DFT results

HSE06 ΔSCF on r2SCAN+rVV10 geometries predicts that an F atom (bonded to B) of intact adsorbed BF3 on aminated m-HfO<sub>2</sub>(001) with 3.8 bridging NH<sub>2</sub>/nm² and 3.8 bridging OH/nm² (at a coverage of 0.95/nm²) (remark: not checked against measurements; the surface is metastable, as it has a lower form) has a core-level F 1s binding-energy shift (relative to F bonded to B in gaseous BF3) of -4.40 eV.
r2SCAN ΔSCF on r2SCAN+rVV10 geometries gives an F atom (bonded to 2 Cu of the surface; one of 2 alike) of reacted NF3 (split into FN (on Cu) and 2 × F (on Cu)) on pristine copper (100) substrate (at a coverage of 0.99/nm²) (remark: not checked against measurements; other products may be lower) a core-level F 1s binding-energy shift (relative to F bonded to N in gaseous NF3, after adding the adsorbate-free surface's work function) of -7.41 eV, an initial-state part of the F 1s shift (relative to F bonded to N in gaseous NF3, after adding the adsorbate-free surface's work function) of -3.72 eV and a final-state (screening) part of the F 1s shift (relative to F bonded to N in gaseous NF3, after adding the adsorbate-free surface's work function) of -3.69 eV.